reaction of Si(OH)3-OH with water, assisted by NH3, that cleaves its Si-O bond in aqueous solution, plus 3 explicit H2O, etchant conc. 1 M, proceeding associatively by ωB97M-V/C-PCM//B3LYP-D4 (remark: this method missed its lab check) -> Gibbs free energy of the product complex relative to the separated reactants at 25 °C 30.2 kJ/mol
oxidative attack of aqueous HO2⁻ on the Si–Ge bond of the Si(OH)3–Ge(SiH3)3 cluster model of SiGe, explicit solvation by 3 extra waters, 1 molar etchant, oxidation in more than one elementary step by ωB97M-V/C-PCM//B3LYP-D4 (remark: this method missed its lab check) -> Gibbs free energy of the product complex relative to the separated reactants at 25 °C -450.5 kJ/mol
aqueous cleavage of the Si-O bond of Si(OH)3-OB(OH)3⁻ (a cluster model of borosilicate glass) by two HF, extra explicit H2O: 3, etchant: 1 mol/L, preassociated, mechanism: associative by r2SCAN-D4/SMD//B3LYP-D4 (remark: this method missed its lab check) -> Gibbs free energy of the product complex relative to the separated reactants at 25 °C -31.2 kJ/mol
the aqueous cleavage of the Si-Si bond of Si(NH2)3-SiH3 (a cluster model of silicon-rich nitride) by F⁻, 3 further explicit waters, etchant at 1 mol/L, associative path by PBE0-D3(BJ)/SMD//B3LYP-D4 (remark: this method missed its lab check) -> Gibbs free energy of the product complex relative to the separated reactants at 25 °C -47.1 kJ/mol
aqueous-phase reaction of OH⁻ with GeH2(GeH3)-GeH3 (Ge cluster model) that breaks the Ge-Ge bond, no additional explicit waters, 1 M etchant, associative pathway by LC-ωPBE-D3(BJ)/SMD//B3LYP-D4 (remark: this method missed its lab check; with so few waters the separated reactants lie too high, so the etchant seems too reactive) -> Gibbs free energy of the product complex relative to the separated reactants at 25 °C 34.3 kJ/mol
the aqueous cleavage of the Si-As bond of SiH2(OH)-AsH2 (a cluster model of arsenic-doped silicon) by water (helped by NH3), 3 further explicit waters, etchant at 1 mol/L, associative path by ωB97M-V/C-PCM//B3LYP-D4 (remark: this method missed its lab check) -> Gibbs free energy of the product complex relative to the separated reactants at 25 °C -33.8 kJ/mol
HF2⁻-mediated Si–O bond breaking with NH4⁺ participation in the SiO2 model compound Si(OSiH3)(OH)2-OH in water, extra explicit H2O: 3, etchant: 1 mol/L, preassociated, mechanism: associative by ωB97M-V/C-PCM//B3LYP-D4 (remark: this method missed its lab check) -> Gibbs free energy of the product complex relative to the separated reactants at 25 °C 8.1 kJ/mol
the aqueous cleavage of the Ga-O bond of Ga(OH)2(H2O)-OSi(OH)3 (a cluster model of a silicate of Ga) by H3PO4, 3 further explicit waters, etchant at 1 mol/L, a path on which the metal first binds the new group by ωB97M-V/SMD//B3LYP-D4 (remark: this method missed its lab check; includes the metal's uptake of water; the metal may hold too few waters; forms with a further bridge, which can be much lower, were left out) -> Gibbs free energy of the product complex relative to the separated reactants at 25 °C -26.6 kJ/mol
attack of H2O2 on the oxidized hafnium nitride surface model HfF3-NHHf(OH)3 in water that cleaves Hf–N and leaves O–O intact, 3 additional explicit H₂O, etchant at 1 mol L⁻¹, path starting with binding of the new group at the metal center by PBE0-D3(BJ)/SMD//B3LYP-D4 (remark: this method missed its lab check; includes the metal's uptake of water; the metal may hold too few waters; forms with a further bridge, which can be much lower, were left out) -> Gibbs free energy of the product complex relative to the separated reactants at 25 °C -234.0 kJ/mol
aqueous cleavage of the Si-O bond of SiF-O at a corner of the prism Si6O9, on the edge between its two triangles, whose other corners bear H (a cluster model of SiO2) by F⁻, plus 3 explicit H2O, etchant conc. 1 M, proceeding associatively by ωB97M-V/SMD//B3LYP-D4 (remark: this method missed its lab check) -> Gibbs free energy of the product complex relative to the separated reactants at 25 °C -7.4 kJ/mol
cleavage of the Ge–O bond by H3PO4 in water for the GeCl(OH)2-OGeH3 cluster model of GeO2, plus 3 explicit H2O, etchant conc. 1 M, proceeding associatively by LC-ωPBE-D3(BJ)/SMD//B3LYP-D4 (remark: this method missed its lab check) -> Gibbs free energy of the product complex relative to the separated reactants at 25 °C 21.0 kJ/mol
cleavage of the In–N bond by HF in water for the In(OH)2(H2O)-NH2 cluster model of InN, 3 additional explicit H₂O, etchant at 1 mol L⁻¹, path starting with binding of the new group at the metal center by r2SCAN-D4/SMD//B3LYP-D4 (remark: this method missed its lab check; includes the metal's uptake of water; the metal may hold too few waters) -> Gibbs free energy of the product complex relative to the separated reactants at 25 °C -23.8 kJ/mol
the aqueous cleavage of the Al-O bond of Al(OH)2(H2O)-OSi(OH)3 (a cluster model of a silicate of Al) by HF with H3O⁺, 3 further explicit waters, etchant at 1 mol/L, its parts already together, a path on which the metal first binds the new group by DLPNO-CCSD(T)/CBS//B3LYP-D4 plus ωB97M-V/SMD solvation (remark: this method missed its lab check; includes the metal's uptake of water; the metal may hold too few waters; forms with a further bridge, which can be much lower, were left out) -> Gibbs free energy of the product complex relative to the separated reactants at 25 °C -78.4 kJ/mol
aqueous cleavage of the Ge-Si bond of Ge(OH)2-Si on an edge of a ten-atom cage cut from silicon and capped with H, as on a (100) face, with Si elsewhere (a cluster model of SiGe) by HF2⁻, plus 3 explicit H2O, etchant conc. 1 M, proceeding associatively by r2SCAN-D4/SMD//B3LYP-D4 (remark: this method missed its lab check) -> Gibbs free energy of the product complex relative to the separated reactants at 25 °C 3.7 kJ/mol
Ge(OH)F2-OSiH3 + HF2⁻ reaction (aqueous, Ge-O cleavage, SiGe oxide cluster model), plus 3 explicit H2O, etchant conc. 1 M, proceeding associatively by ωB97M-V/SMD//B3LYP-D4 (remark: this method missed its lab check) -> Gibbs free energy of the product complex relative to the separated reactants at 25 °C -54.1 kJ/mol
the aqueous cleavage of the Si-B bond of Si(OH)3-BH3⁻ (a cluster model of boron-doped silicon) by F⁻, 3 further explicit waters, etchant at 1 mol/L, dissociative path by ωB97M-V/C-PCM//B3LYP-D4 (remark: this method missed its lab check; continuum solvation is poor at so high a charge) -> Gibbs free energy of the product complex relative to the separated reactants at 25 °C -76.1 kJ/mol